bixbyite Nd2O3 by the study of doping limits (r2SCAN, against HSE06's band edges) -> n-type doping limit (E_CBM − EF) 0.10 eV, VBM-referenced Fermi energy at the hole-doping limit 0.74 eV
LiGdTe2 [R-3m] by r2SCAN+rVV10 -> modulus of rigidity 21 GPa, Young modulus 53 GPa
Bi3InS6 [P21/m], spin polarisation off by r2SCAN+rVV10 -> K0 42 GPa
LiCu2 [Fd-3m], (100) surface by r²SCAN -> surface energy σ 1.25 J/m2